First-principles data

Calculations on vanadium at the niobium position in Mo7Nb in P4/mmm (1 in 4) with r2SCAN+SOC (remark: doubtful: it includes the strain energy of another functional's geometry) yield a ΔE_sub of -0.02 eV.
Calculations on C_{N} (5-fold site) in Mg3N2 in P6_3/mmc (1 in 28) with r²SCAN yield a ΔE_sub of 4.57 eV.
With r²SCAN, we obtain for P substituting for C (next to 3 Ge and 1 Si) in Ge3SiC in Cm (1 in 6) a ΔE_sub of -1.24 eV.
Calculations on Sn_{In} in InCu4 in C2/c (1 in 6) with SevenNet-0 (machine-learned potential) yield a ΔE_sub of -0.04 eV.
With OFR2, we obtain for Hf_{V} in B2 RuV (1 in 16) (remark: doubtful: it includes the strain energy of another functional's geometry) a ΔE_sub of -0.56 eV.
Calculations on Cd_{Ga} in GaPtSr in P-6m2 (1 in 8) with MACE-MPA-0 (machine-learned potential) yield a ΔE_sub of 0.63 eV.
Calculations on Nb_{Cd} in černýite (SnCdCu2S4) (1 in 4) with mBEEF yield a ΔE_sub of 0.57 eV.
With MACE-MPA-0 (machine-learned potential), we obtain for P_{Te} (site 3 of 4) in Zn6MgS3Te4 in Cm (1 in 12) a ΔE_sub of 0.61 eV.
With SCAN, we obtain for B substituting for Si (site 2 of 5) in SnSi4 in Cm (1 in 24) (remark: doubtful: it includes the strain energy of another functional's geometry) a ΔE_sub of 0.75 eV.
With r2SCAN+D3(BJ), we obtain for Sb_{Se} (next to 3 Hf) in ZrHf2S4Se2 in P3m1 (1 in 8) a ΔE_sub of 2.82 eV.
With r2SCAN+rVV10, we obtain for Be_{Sn} in stannite-type SnZnCu2S4 (1 in 4) a ΔE_sub of -0.50 eV.
With r²SCAN, we obtain for Re_{Ge} (site 1 of 2) in GeSe2 in Fdd2 (1 in 12) a ΔE_sub of 1.23 eV.
Calculations on Cd_{Cu} in CuLaBaS3 in Pnma (1 in 8) with r²SCAN yield a ΔE_sub of 1.08 eV.
With r²SCAN, we obtain for In substituting for Zr in Zr3TiSe8 in R-3m (1 in 6) (remark: doubtful: it includes the strain energy of another functional's geometry) a ΔE_sub of 3.99 eV.
With SG4, we obtain for As_{Te} (next to 2 Cd and 2 Zn) in Zn2CdSeTe2 in Cm (1 in 12) (remark: doubtful: it includes the strain energy of another functional's geometry) a ΔE_sub of 1.16 eV.
With PBEsol, we obtain for Mn_{Cd} (site 1 of 6) in Cd8S5SeTe2 in Pmm2 (1 in 16) a ΔE_sub of 0.62 eV.
With PBEsol, we obtain for Si_{Al} (next to 8 Al and 4 Zr) in Al5Ti2Zr in I4/mmm (1 in 25) a ΔE_sub of -0.06 eV.
With SG4, we obtain for Pt_{Pd} (6-fold site) in ZnPd7As2Te2 in C2/m (1 in 28) (remark: doubtful: it includes the strain energy of another functional's geometry) a ΔE_sub of -0.02 eV.
With MACE-MPA-0 (machine-learned potential), we obtain for N substituting for B (6-fold site) in Ru2B3 in P63/mmc (1 in 24) a ΔE_sub of 1.79 eV.
With HSE06, we obtain for Mo_{W} (site 1 of 2) in WSr3O6 in R-3 (1 in 4) (remark: doubtful: it includes the strain energy of another functional's geometry) a ΔE_sub of 1.18 eV.
With HSE06, we obtain for Sn_{V} in VLaO4 in P2_1/c (1 in 4) (remark: doubtful: two programs disagree under PBEsol) a ΔE_sub of 7.06 eV.
Calculations on Mn_{Fe} (next to 8 Fe) in AlFe5 in C2/m (1 in 20) with MACE-MPA-0 (machine-learned potential) yield a ΔE_sub of 0.28 eV.
With r²SCAN, we obtain for Pb_{Al} (site 2 of 2) in Al4InLa5 in P4/mmm (1 in 16) a ΔE_sub of -0.49 eV.
With r²SCAN, we obtain for Sn substituting for Si in Mn5Si3-type Zr5Si3 in P63/mcm (1 in 12) a ΔE_sub of 0.94 eV.
With PET-OMat-S (machine-learned potential), we obtain for I_{S} (site 2 of 3) in ScNaP2S6 in Fdd2 (1 in 24) a ΔE_sub of 0.71 eV.
Calculations on Zn_{Sn} in Sn2Ir in Fm-3m (1 in 16) with SOGGA (remark: doubtful: it includes the strain energy of another functional's geometry) yield a ΔE_sub of 0.70 eV.
Calculations on Ge substituting for C (site 1 of 2) in Na2Ca2C3O9 in Amm2 (1 in 6) with PBEsol yield a ΔE_sub of 1.75 eV.
With SOGGA, we obtain for As_{Se} in a sheet of CoSe (1 in 18) a ΔE_sub of 0.51 eV.
With PBEsol, we obtain for Sc_{Mg} in AlB2-type MgB2 in P6/mmm (1 in 24) a ΔE_sub of -2.21 eV.
Calculations on S_{As} in Sn2ZnMgAs4 in I-4 (1 in 16) with r²SCAN yield a ΔE_sub of -0.12 eV.
Calculations on Na substituting for Ti (8-fold site) in Ti5Ge3 in P63/mcm (1 in 20) with HSE06 yield a ΔE_sub of 3.17 eV.
Calculations on Y_{Sc} in RhScGe in Pnma (1 in 8) with WC (remark: doubtful: it includes the strain energy of another functional's geometry) yield a ΔE_sub of 0.11 eV.